First-principles data

[PBEsol on r2SCAN geometries] IrSi (Pnma), Co migration by the vacancy mechanism, on Si's site, paired with a vacancy of Si, axes b < a < c, rich limits set by the pure elements or spontaneous vacancies, ignoring other compounds (remark: the same calculation in r2SCAN missed its lab check; an upper bound; diffusion in real samples may be far faster): activation energy of diffusion with equilibrium vacancies (Ir-rich) = 2.61 eV, activation energy of diffusion with equilibrium vacancies (Si-rich) = 4.06 eV
[HSE06-D3(BJ)//r2SCAN+rVV10] Si(100)-(2×1) with a monolayer of hydrogen (one H on every dimerized Si), reaction Si-H* + Zr(NEtMe)4 → Si-NEtMe* + ZrH(NEtMe)3 (ligand's swap with surface hydrogen), 1.18 nm² surface cell (remark: not checked against measurements): adsorption energy before reaction (negative if bound) = -1.02 eV, reaction energy (from the separated reactants to the separated products) = 0.35 eV, reaction energy (from the separated reactants to the adsorbed products, before desorption) = -0.76 eV, desorption energy of the gaseous product = 1.10 eV
[B3LYP-D4/C-PCM with 12 explicit outer waters] [Bi(C6H4O7)(H2O)3]⁻(aq), pentagonal pyramidal, singlet, ligand bound by 1 alcohol O and 2 carboxyl O; ligand, in any protonation state: citrate: mean bond length from Bi to the ligand's alcohol O = 2.130 Å, mean bond length from Bi to the ligand's carboxyl O = 2.423 Å, mean bond length from Bi to water = 2.523 Å, number of hydrogen bonds donated to the outer waters = 5, number of hydrogen bonds accepted from the outer waters = 10
[HSE06 + transition-state theory with r2SCAN prefactors] interstitial H in amorphous In-Ga-Sn-Zn oxide (In:Ga:Sn:Zn = 2:1:1:2), model 3 (145 atoms/cell) (remark: a learned potential made the glass; the activation energy is too high, to judge by measurements on In-Ga-Zn oxides): activation energy of the defect's diffusivity (charge +1, 100 to 400 °C) = 0.97 eV, log10 of the diffusivity's Arrhenius prefactor in cm²/s (charge +1, 100 to 400 °C) = -1.6
[r2SCAN + harmonic transition-state theory] near-interface trivalent silicon (two Si back bonds, one O back bond), HfO2 on Si(001), 0.4 Å into the Si from interface 1, the upper (001) face of Si against HfO2, total charge 0, reaction: Si-H + H2O → Si-OH + H2 (remark: one path at one site in one model; more than one step, with one saddle converged; only H's modes are counted, with one too many at the saddle; no tunnelling; not checked against measurements): kinetic isotope effect on the reverse rate, hydrogen over deuterium (at 125 °C) = 1.5, kinetic isotope effect on the reverse rate, hydrogen over deuterium (at 400 °C) = 1.5
[r2SCAN meta-GGA] amorphous multicomponent oxide with In, Ga and Zn cations in a mole ratio of 1:3:2, Zn atom (bonded to 4 O; 3.48 Å from the defect) at interstitial H (charge +1; as a hydroxyl; nearest metals Zn at 2.3 Å, Ga at 2.3 Å, Zn at 2.8 Å, Ga at 2.9 Å and Ga at 3.0 Å) (remark: such values missed their lab check; a learned potential made the glass; includes a lasting rearrangement of the glass): quadrupole coupling C_Q of ⁶⁷Zn = -25.7 MHz, field-gradient asymmetry η = 0.34
[r2SCAN+rVV10] polar orthorhombic (Pca21) ZrO2 with Si on 3.12% of the cation sites and Sn on 3.12% of the cation sites, stress-free, one quasi-random Zr30SiSnO64 cell, uniform polarization reversal with the polar and spacer layers swapping roles: mean travel of the anions relative to the cations = 0.428 Å, effective charge of an anion over its travel = -1.95 e
[HSE06 hybrid DFT] wurtzite gallium nitride, Ca-Mg pair (CaGa–MgGa), charge -1, spin 1/2, about Cs symmetry, nucleus: N with 4 Ga at 1.93 to 1.97 Å, 2.9 Å from the atom with the most spin, mean of 2 alike: isotropic ¹⁴N hyperfine coupling a = 4.31 MHz, axial ¹⁴N hyperfine coupling b (A∥ = a + 2b) = 2.69 MHz, quadrupole coupling eQVzz/h of ¹⁴N = 0.22 MHz, field-gradient asymmetry η = 0.10, net spin on the atom (in its Voronoi cell) = 0.047 electrons, net s spin on the atom (in its PAW sphere) = 0.002 electrons
[r2SCAN meta-GGA] polar orthorhombic (Pca21) ZrO2 with Pr on 12.5% of the cation sites and compensating vacancies on 3.12% of the O sites, stress-free, one quasi-random Zr28Pr4O62 cell (remark: not checked against measurements; the polar phase is strongly distorted): lattice constant a = 5.283 Å, lattice constant b = 5.145 Å, lattice constant c = 5.194 Å
[r2SCAN molecular dynamics] reconstructed β-Si3N4(0001) surface, free of adsorbates, one impact of a neutral 5 eV Cl atom, incidence along the surface normal, impact parameter 1.78 Å with respect to N at 0.8 Å depth and 0.46 Å with respect to Si at 1.9 Å depth, surface temperature 0 K, depth counted downward from the top host atom (remark: the total energy wasn't well conserved; one trajectory, not a mean): kinetic energy of the slab (at 1.3 fs) = 0.00 eV, kinetic energy of the slab (at 12.9 fs) = 0.03 eV, kinetic energy of the slab (at 24.1 fs) = 0.11 eV, kinetic energy of the slab (at 35.8 fs) = 0.36 eV, kinetic energy of the slab (at 47.1 fs) = 1.26 eV, kinetic energy of the slab (at 61.1 fs) = 1.89 eV
[r2SCAN+rVV10] single Al adatom on bare rutile TiO2(110) (remark: this method missed its lab check on barriers; the adatom is metastable, as it's lower once it enters or rearranges the surface; may depend on the cell and k-mesh; depends on the slab's thickness): hopping diffusion barrier in the easiest direction = 0.728 eV, hopping diffusion barrier in the second easiest direction = 2.158 eV
[r2SCAN+rVV10] pristine TiN(100), surface Ti atom (bonded to 5 N, and to O of the adsorbate; 0.1 Å below the adsorbate-free surface's top heavy atom; one of 3 alike) beside intact adsorbed Si(nPr)(OMe)3, at a coverage of 0.56/nm²: shortest bond length Ti-N = 2.04 Å, longest bond length Ti-N = 2.23 Å, bond length Ti-O (to the adsorbate) = 2.08 Å
[r2SCAN+rVV10//rev-vdW-DF2] Si2H6* → 2 SiH3* reaction on silicon-terminated Mo3Si(110) carrying a 3.7 nm⁻² N(CH3)2 precoverage, 1.35 nm² surface supercell (remark: the same calculation in rev-vdW-DF2 missed its lab check on clean surfaces' barriers; the layer rearranges into a higher form than its reference, and a lower one may exist; an adsorbate has partly split; an adsorbed state may be short-lived; the search may have missed a lower arrangement of the layer): activation barrier from the adsorbed reactant = 0.28 eV
[HSE06 at r2SCAN's lattice] HfZrO4 (Pc), Sc on Hf's site next to Si on Hf's site, polar orthorhombic phase, Hf and Zr in alternate (001) planes, charge -1, C1 symmetry, local vibrational mode: the 3rd highest of 3 (remark: its lab check passed, but had no case like this; the structure may be metastable in r2SCAN; may lie within the host's longitudinal optical band): harmonic wavenumber = 836 cm-1
[r2SCAN meta-GGA] amorphous Ga-Zn oxide (Ga:Zn = 5:1), Ga atom (bonded to 5 O; 3.89 Å from the defect) at an O vacancy with one H 3.9 Å away (charge -1; as H on metal; the missing O was bonded to 2 Ga and 2 Zn; the metals nearest to the vacant site are Ga at 1.4 Å, Ga at 1.7 Å, Ga at 2.1 Å, Ga at 3.0 Å and Ga at 3.6 Å) (remark: such values missed their lab check; a learned potential made the glass; metals trap two of the electrons): quadrupole coupling C_Q of ⁷¹Ga = 13.6 MHz, field-gradient asymmetry η = 0.74
[r2SCAN on HSE06 geometries] 4H-silicon carbide, B-Ge pair (BC–GeSi), 4H polytype, charge 0, spin 1/2, on the hexagonal site of Si and the quasi-cubic site of C, about C1 symmetry, nucleus: Si with 4 C at 1.88 to 1.89 Å, 4.81 Å from the atom with the most spin: net spin on the atom (in its Voronoi cell) = 0.010 electrons
[ωB97M-V/SMD//B3LYP-D4] TS3 of F⁻ attack on the Si-Ge bond of the Si(GeH3)(OH)F-GeH3 cluster model of SiGe in aqueous solution, 3 further explicit waters, etchant at 1 mol/L, associative path; at this point: H transfer: intrinsic atomic orbital charge on the central Si = 1.63 e, intrinsic atomic orbital charge on the leaving Ge = -0.19 e
[DFT (PBEsol)] α-cristobalite SiO2(101) with 4.9 single silanols per nm², band of the Si-O stretch of OH bonded to Si (mixed with the motion of the slab's own bonds; bend of OH bonded to Si; the higher in wavenumber of 2 such; 2 modes per cell) at the reacting site after the step O-SiH2I* + H2O → O-SiH2(OH)* + HI (earlier: SiH2I2 binds at O-H and loses I as HI), 1.6 nm² cell (remark: the product may have lower forms): mean length of the stretching bonds = 1.633 Å
[transition-state theory with Eckart tunneling on PW6B95-D3(BJ)//ωB97X-D3(BJ)] the gas-phase ligand exchange SiH3N(CH3)2 + BBr3 → SiH2BrN(CH3)2 + BHBr2 (remark: not checked against measurements): log10 of the rate constant in cm³ molecule⁻¹ s⁻¹ (100 °C, high-pressure limit) = -18.2, log10 of the rate constant in cm³ molecule⁻¹ s⁻¹ (200 °C, high-pressure limit) = -17.7, log10 of the rate constant in cm³ molecule⁻¹ s⁻¹ (300 °C, high-pressure limit) = -17.3, log10 of the rate constant in cm³ molecule⁻¹ s⁻¹ (400 °C, high-pressure limit) = -17.0
[r2SCAN meta-GGA] disilicon dinitride oxide (No. 36), He_i diffusion, path: the lowest for long-range travel along one line, charge 0 (remark: not checked against measurements): migration barrier at a hydrostatic volume change of -1.5% = 0.245 eV, migration barrier at a hydrostatic volume change of +1.5% = 0.217 eV, migration barrier at -2% biaxial strain in the (001) plane = 0.273 eV, migration barrier at +2% biaxial strain in the (001) plane = 0.198 eV, migration barrier at -1% strain under uniaxial stress along [100] = 0.224 eV, migration barrier at +1% strain under uniaxial stress along [100] = 0.237 eV
[rev-vdW-DF2//r2SCAN+rVV10] I-covered Nb(110) at a coverage of 13.0 I atoms/nm², starting from the clean surface, removal of one surface atom as NbI2(g), surface unit cell of 0.92 nm² (remark: not checked against measurements; a rebuilt layer, which a real surface needn't reach; an upper bound): removal energy (at the easiest site found, with any ligands taken from the surface) = 3.98 eV
[r2SCAN + Landauer transport] F-decorated Σ3 (112)[1-10] coherent twin boundary of bcc W, substitutional solute on the W site, 8.13 atoms nm⁻² (remark: this method missed its lab check on pure metals' clean boundaries; the solute changed the boundary's structure; may not be converged): specific resistance added to the clean boundary's = 1.35 fΩ m², specific resistance = 2.35 fΩ m², mean electron reflection probability = 66.3 %, Landauer conductance per area = 0.2826 ×10¹⁵ S/m²
[DD-PBE0 on r2SCAN geometries] Ta interstitial in a-Al2O3, charge state +2, E_F at midgap, averaged over the lowest-energy site of each cell (remark: not checked against measurements; a learned potential made the glass): solution energy (against a free Ta atom) = -6.65 eV
[HSE06 hybrid DFT] monoclinic zirconia, Zr-site Ir (IrZr), overall spin moment 3 μB when the defect charge is +2, 2 μB when it is +1 (remark: the spin is unsure; such energies were too low in their lab check): vertical emission energy if radiative (electron capture at charge +2) = 3.32 eV, vertical photoionization energy (electron release from charge +1) = 5.01 eV
[rev-vdW-DF2] N2H4* → NH2NH* + H* on Ru(10-15) precovered with 8.9 NH/nm², 1.35 nm² surface supercell (remark: this method missed its lab check on clean surfaces' barriers; any barrier to entering the layer is left out): energy of the transition state relative to the gas-phase reactant = -0.39 eV
[r2SCAN meta-GGA] amorphous multicomponent oxide with In, Ga and Zn cations in a mole ratio of 1:3:6, Ga atom (bonded to 4 O; 3.54 Å from the defect) at an O vacancy with one H 3.7 Å away (charge -1; as H on metal; the missing O was bonded to 1 Ga and 3 Zn; the metals nearest to the vacant site are Ga at 1.3 Å, Ga at 1.7 Å, Zn at 2.3 Å, Zn at 3.3 Å and Zn at 3.4 Å) (remark: not checked against measurements; a learned potential made the glass; metals trap two of the electrons, and in HSE06 such forms are almost never as stable as charge +1; without the cell's charged background, about 0.2 eV higher per unit of positive charge; with the core hole its sign may differ): initial-state Ga 1s binding-energy shift (relative to its element's mean in the defect-free film) = -0.15 eV, initial-state Ga 1s binding-energy shift (relative to the same atom without the defect) = 0.07 eV
[PBEsol on r2SCAN geometries] titanium (No. 194), substitutional Os impurity (OsTi) (remark: not checked against measurements): solution energy (against bulk Os) = -0.34 eV
[r2SCAN meta-GGA] amorphous InZnO_x (In/Zn = 1/2), O atom (neighbours Zn at 1.91 Å (which has 4 O), Zn at 1.93 Å (4 O), In at 2.15 Å (5 O); 3.14 Å from the defect) at an O vacancy (charge +2; the missing O was bonded to 1 In and 3 Zn; nearest metals Zn at 2.5 Å, In at 2.8 Å, Zn at 2.9 Å, Zn at 3.0 Å and Zn at 3.1 Å) (remark: such values missed their lab check; a learned potential made the glass): quadrupole coupling C_Q of ¹⁷O = 5.31 MHz, field-gradient asymmetry η = 0.54
[PBEsol ΔSCF on HSE06 geometries] SiO2 (nitrided) on SiC (4H polytype, polar planes), O atom (bonded to 2 Si at 1.59 to 1.61 Å with an angle of 137°; 3.7 Å from the defect's centre; 3.1 Å into the amorphous SiO2 from the interface at the Si face (0001) of 4H-SiC) at a Si dangling bond (backed by three C) with added F (charge 0; at the interface at the Si face (0001) of 4H-SiC) in a stack (remark: atoms' shifts narrowly missed their lab check; one small model of the interface): core-level O 1s binding-energy shift (relative to the mean line inside the amorphous SiO2 without the defect) = -0.32 eV, initial-state part of the O 1s shift (relative to the mean line inside the amorphous SiO2 without the defect) = -0.20 eV, final-state (screening) part of the O 1s shift (relative to the mean line inside the amorphous SiO2 without the defect) = -0.12 eV
[HSE06-D3(BJ)//r2SCAN+rVV10] hydroxylated Al2O3(0001) of the α phase, with 15.3 bridging OH groups per nm², reaction O-H* + SiH3Cl → O-SiH3* + HCl (first ligand exchange), 1.37 nm² surface cell (remark: r2SCAN+rVV10 missed its lab check on barriers): activation barrier (from the adsorbed state) = 0.66 eV, transition-state energy (relative to the separated reactants) = 0.12 eV, overall barrier (largest rise from any state to a later one, desorption included) = 0.73 eV
[HSE06 hybrid DFT] zinc-blende SiGe (F-43m), P on Ge's site next to interstitial O, an ordered alloy, charge 0, spin 1/2, about Cs symmetry, nucleus: Ge with 4 Si at 2.40 to 2.41 Å, 7.86 Å from the atom with the most spin, mean of 4 alike (remark: this charge is never the stable one; probably depends on the cell's size; sensitive to the k-mesh; rough, as it's sensitive to the k-mesh; the isotropic part lacks core polarization): isotropic ⁷³Ge hyperfine coupling a = -12.4 MHz, axial ⁷³Ge hyperfine coupling b (A∥ = a + 2b) = -0.23 MHz
[r2SCAN+rVV10] glassy phosphosilicate network of composition Si32P4O74 with 0.125 P atoms per Si, reaction P-O + CH3OH → P-OCH3 + H-O of one molecule with one P-O bond, single P–O bond (1.58 Å) selected for a low-lying transition state, with the P under attack coordinated by 4 O and the leaving O coordinated by 1 P + 1 Si, angle to the bond 137°, product state (remark: the glass is a bond-switching model): distance from the attacked P to the leaving O = 3.19 Å, distance from the attacked P to the molecule's O = 1.56 Å, distance from the molecule's O to the transferred H = 3.76 Å, distance from the leaving O to the transferred H = 0.99 Å